Computed values

formula	case	functional	remark	result
PF<sub>3</sub>/NiSi(111) with mixed Ni/Si termination	-	r2SCAN+rVV10//rev-vdW-DF2	the same calculation in rev-vdW-DF2 missed its lab check	adsorption energy (negative if bound) -1.15 eV; formation energy (against HF(g), PH3(g) and H2(g)) -2.54 eV
Zr(NEtMe)4 adsorbed on amorphous Al2O3 with 7.2 OH per nm²	non-dissociative adsorption, θ = 0.45 nm⁻²	RPBE-D3//r2SCAN+rVV10	not checked against measurements; one small patch, and a learned potential made the glass; the surface is metastable, as it has a lower form; at best metastable, as a reacted form is lower in r2SCAN+rVV10; a bond of the surface opens	adsorption energy (negative if bound) -1.74 eV
CF adsorbate on the clean (111) surface of rhodium	non-dissociative adsorption, θ = 1.01 nm⁻²	RPBE	the same calculation in r2SCAN+rVV10 missed its lab check	adsorption energy (negative if bound) -4.80 eV
SiHCl3 adsorbed on Si(100)-(2×1), with one F on each dimer atom	coverage 0.85 per nm², intact	RPBE-D3//r2SCAN+rVV10	not checked against measurements; at best metastable, as a reacted form is lower in r2SCAN+rVV10	adsorption energy (negative if bound) -0.22 eV
trimethyl(pyrrolidino)silane adsorbed on W(110), with half a layer of O in threefold hollows (2×1)	non-dissociative adsorption, θ = 0.88 nm⁻²	vdW-DF2	not checked against measurements	adsorption energy (negative if bound) -0.77 eV
N<sub>2</sub>H<sub>4</sub>(ads) on Si<sub>0.5</sub>Ge<sub>0.5</sub>(100)-(2×1)-Cl, with two Cl per dimer, one on each atom	non-dissociative adsorption, θ = 0.82 nm⁻²	RPBE-D3//r2SCAN+rVV10	not checked against measurements; one random arrangement of the alloy	adsorption energy (negative if bound) -0.47 eV
atomic Cl adsorbed on hydroxylated rutile SnO2(110), with 4.7 terminal OH and 4.7 bridging OH per nm²	surface coverage 0.78 /nm²	ωB97M-V//r2SCAN+rVV10	not checked against measurements; depends on the slab's thickness	adsorption energy (negative if bound) -0.38 eV; adsorption energy (against half a free Cl2 molecule) 0.87 eV
AlH3(N(CH3)3) adsorbed on Ir(111) precovered with 11.6 Al per nm²	slab area 1.03 × 10⁻¹⁴ cm² per cell	optB88-vdW//rev-vdW-DF2	the same calculation in rev-vdW-DF2 missed its lab check on clean surfaces; the surface itself rearranges; an adsorbed state may be short-lived; the search may have missed a lower arrangement of the layer	adsorption energy (negative if bound) -1.41 eV